Simulation summary

WSTe in R3m by PBE+D3(BJ) -> electron effective mass 0.44 m_e
SnGeSe3S, sheet by PBE+D3(BJ) -> electron effective mass 0.36 m_e
Ti2PbMgO6 in I4mm by DFT-LDA (remark: doubtful) -> electron effective mass 0.83 m_e
Sn2Ge2SSe3 in Pm, two-dimensional crystal, 2 layers by GGA-PBE -> electron effective mass 0.25 m_e
GaAl3Sb3As in R3m by revPBE -> electron effective mass 0.12 m_e
SrBaTe4O12 in Amm2 by GGA-PBEsol -> electron effective mass 1.10 m_e
BiSb3Se2Te4 in Cm, sheet, 2 layers by PBE+D3(BJ) -> electron effective mass 0.09 m_e
ordered HfS0.5Se1.5 in Pm, two-dimensional crystal, 3 layers by r2SCAN+D3(BJ) -> electron effective mass 0.39 m_e
WSSe in R3m, two-dimensional crystal, 3 layers by r2SCAN meta-GGA (remark: doubtful) -> electron effective mass 0.64 m_e
beta-GaS in P6_3/mmc, two-dimensional crystal, 1 layer by PBE+D3(BJ) -> electron effective mass 0.53 m_e
AlNaKCsH6 in F-43m by r2SCAN meta-GGA -> electron effective mass 0.40 m_e
Al2InGa3P6 in Cm by GGA-PBE (remark: doubtful) -> electron effective mass 0.37 m_e
Mg2Cd2HgSe5 in C2 by r2SCAN meta-GGA -> electron effective mass 0.15 m_e
ordered In0.8Ga0.2P in R3m by PBE+D3(BJ) -> electron effective mass 0.04 m_e
Mg4RbKAs2S2 in C222 by mBJ -> electron effective mass 0.27 m_e
SnGeSiN4 in P2_1/m by r2SCAN+D3(BJ) -> electron effective mass 0.29 m_e